Calculated properties

DFT (r2SCAN) run on PaPt3 [P63/mmc, hexagonal] finished: formation energy = -1.09 eV per atom
PET-OMat-S (machine-learned potential) run on NbMoS4 [C2/m], sheet, 1 layer (remark: doubtful: it includes the strain energy of another functional's geometry) finished: formation energy = -0.95 eV per atom
DFT (PBE) run on GePdPtSi [Pmc21, orthorhombic], (010) facet, 12.3 Å thick finished: work function = 4.66 eV
Stillinger-Weber (force field) run on ordered Cd0.8Zn0.2Se0.8S0.2 [Cm, monoclinic] finished: transverse speed of sound in a polycrystal = 2.444 km/s, elastic Debye temperature = 273.1 K